The reaction SiH2CH3* + H* → SiH2* + CH4(g) (elimination from an adsorbed fragment; the group's CH3 leaves with the other site's H) at neighbouring atoms of two dimers in one row (Si-SiH2CH3 and Si-H) on otherwise H-passivated Si(001)-2×1 surface (2.36 nm² cell) was studied in r2SCAN+rVV10 (remark: not checked against measurements), where its energy barrier equals 2.89 eV.
The reaction AcOH → OAc* + H* (by O-H scission; AcOH = acetic acid) on clean Cu(111) (0.88 nm² cell) was studied in rev-vdW-DF2//r2SCAN+rVV10 (remark: r2SCAN+rVV10 missed its lab check on barriers), where its energy barrier with respect to the adsorbed state equals 0.71 eV and its E_TS relative to the separated reactants equals 0.24 eV.
Within HSE06-D3(BJ)//r2SCAN+rVV10, the reaction Ga(CH3)3(g) → Ga(CH3)2* + CH3* (dissociative adsorption; Ga(CH3)2 goes to the N atom and CH3 to the Ga atom) at two bonded surface atoms (bare Ga and bare N) on clean GaN:In (10-10) (one In on the closest like outermost-layer site not bonded to the site of interest) (1.32 nm² cell) (remark: r2SCAN+rVV10 missed its lab check on barriers) is found to have an activation energy with respect to the adsorbed reactant of 0.04 eV, an E_TS relative to separated reactants of -1.81 eV and a ΔE‡_rev of 0.86 eV.
Within rev-vdW-DF2//r2SCAN+rVV10, the reaction [C5H7O2]* + Mo(PhEt)2 → [C5H7O2]Mo(PhEt)* + PhEt (Mo(PhEt)2 = bis(ethylbenzene)molybdenum) at a full inhibitor layer of acetylacetone (enol) (bound by Hacac + NH2* → C5H7O2* + NH3; 3.4 per nm²), less one molecule per cell, on amorphous Si3N4 film surface with NH2 and NH site densities of 4.3 and 4.3 nm⁻², respectively (1.16 nm² cell) (remark: not checked against measurements; crowded by its periodic images; from a constrained structure, not a true saddle; its edge-sharing tetrahedra may be unusually reactive; one patch of a glass that a learned potential made; the slab has a lower form; the top may be a constrained point on the way into the layer) is found to have an energy barrier with respect to the adsorbed state of 1.34 eV.